Simulation summary

## trigonal Zr6N in P-31m, uniaxial strain ε = +1% along [11-20]
r2SCAN meta-GGA results
⟨ε⊥⟩: -0.267 %

## tetragonal La2Ni4ZnGa3 in P-4m2, uniaxial strain ε = +1.2% along [110]
r2SCAN meta-GGA results
⟨ε⊥⟩: -0.604 %

## tetragonal zircon bismuth vanadium tetraoxide, uniaxial strain ε = +0.75% along [001]
HSE06 hybrid DFT results
⟨ε⊥⟩: -0.275 %

## pre-perovskite PbTiO3 in I4/m, -3.6% uniaxial strain along [001]
r2SCAN meta-GGA results
⟨ε⊥⟩: 1.789 %

## trigonal Nb3Co2NiSi3 in P3m1, uniaxial strain ε = +2% along [0001]
r2SCAN meta-GGA results
⟨ε⊥⟩: -0.606 %

## wurtzite ZnSe in P63mc, -0.75% uniaxial strain along [1-100]
HSE06 hybrid DFT results
⟨ε⊥⟩: 0.215 %

## rhombohedral Pb2CGe in R3m, uniaxial strain ε = +1.5% along [0001]
r2SCAN meta-GGA results
⟨ε⊥⟩: -0.354 %

## trigonal CsKTeSe in P3m1, uniaxial strain ε = -1.2% along [11-20]
HSE06 hybrid DFT results
⟨ε⊥⟩: 0.456 %

## trigonal MgZn5Se2Te4 in P3m1, uniaxial strain ε = +0.75% along [1-100]
HSE06 hybrid DFT results
⟨ε⊥⟩: -0.214 %

## tetragonal CsRbNbCl4Br2 in I-4m2, uniaxial strain ε = -1.5% along [001]
r2SCAN meta-GGA results
⟨ε⊥⟩: 0.517 %

## tetragonal Ti2Fe2Ir2SnAl in P-4m2, uniaxial strain ε = -3% along [110]
r2SCAN meta-GGA results
⟨ε⊥⟩: 0.979 %

## rhombohedral BaPb3 in R-3m, uniaxial strain ε = +1.5% along [0001]
r2SCAN meta-GGA results
⟨ε⊥⟩: -0.393 %

## hexagonal LuCo3CuC in P6/mmm, uniaxial strain ε = -0.8% along [0001]
r2SCAN meta-GGA results
⟨ε⊥⟩: 0.212 %

## tetragonal TaNbMn2Ni4 in P4/mmm, uniaxial strain ε = -1% along [001]
r2SCAN meta-GGA results
⟨ε⊥⟩: 0.407 %

## CoPdAu2In in P3m1, -1% uniaxial strain along [0001]
r2SCAN meta-GGA results
⟨ε⊥⟩: 0.351 %

## trigonal TiZr3S4Se4 in P3m1, uniaxial strain ε = -0.5% along [1-100]
HSE06+D3 results
⟨ε⊥⟩: 0.099 %

## trigonal barium silicide, uniaxial strain ε = -0.8% along [11-20]
r2SCAN meta-GGA results
⟨ε⊥⟩: 0.228 %

## chalcopyrite copper aluminum selenide, uniaxial strain ε = +1% along [001]
HSE06 hybrid DFT results
⟨ε⊥⟩: -0.395 %

## tetragonal Cu2CrSe4 in I-42m, uniaxial strain ε = -1% along [001]
r2SCAN+rVV10 results
⟨ε⊥⟩: 0.118 %

## Be2Hf in P6/mmm, +0.75% uniaxial strain along [11-20]
r2SCAN meta-GGA results
⟨ε⊥⟩: -0.134 %

## tetragonal Na2Sc2As2O in I4/mmm, uniaxial strain ε = +2.4% along [001]
r2SCAN meta-GGA results
⟨ε⊥⟩: -0.189 %

## tetragonal Ti4Mn3Rh in P4/mmm, uniaxial strain ε = -3% along [110]
r2SCAN meta-GGA results
⟨ε⊥⟩: 1.084 %

## tetragonal In2SbAs in P-4m2, uniaxial strain ε = +0.5% along [110]
r2SCAN meta-GGA results
⟨ε⊥⟩: -0.184 %

## Mg3Cd2ZnTe6 in P-4m2, +1.5% uniaxial strain along [001]
HSE06 hybrid DFT results
⟨ε⊥⟩: -0.580 %

## trigonal IrAgCu2Al4 in P3m1, uniaxial strain ε = -1.6% along [0001]
r2SCAN meta-GGA results
⟨ε⊥⟩: 0.327 %

## ilmenite nickel titanium trioxide in R-3, uniaxial strain ε = +2% along [0001]
HSE06 hybrid DFT results
⟨ε⊥⟩: -0.446 %

## trigonal Nb3Si5C8 in P3m1, uniaxial strain ε = +1.2% along [1-100]
r2SCAN meta-GGA results
⟨ε⊥⟩: -0.252 %

## trigonal Te (tellurium) in P3121, uniaxial strain ε = -1.2% along [0001]
HSE06 hybrid DFT results
⟨ε⊥⟩: 0.888 %

## BeMn3Te4 in P-4m2, +0.75% uniaxial strain along [110]
r2SCAN meta-GGA results
⟨ε⊥⟩: -0.288 %

## 27H-SiC in P3m1, +1% uniaxial strain along [11-20]
HSE06 hybrid DFT results
⟨ε⊥⟩: -0.148 %

## double perovskite Cs2AgAuCl6 in I4/mmm, uniaxial strain ε = +2.4% along [001]
DFT (PBEsol) results
⟨ε⊥⟩: -0.262 %

## trigonal SrPbH2O2ClBr in P3m1, uniaxial strain ε = -0.8% along [11-20]
HSE06 hybrid DFT results
⟨ε⊥⟩: 0.264 %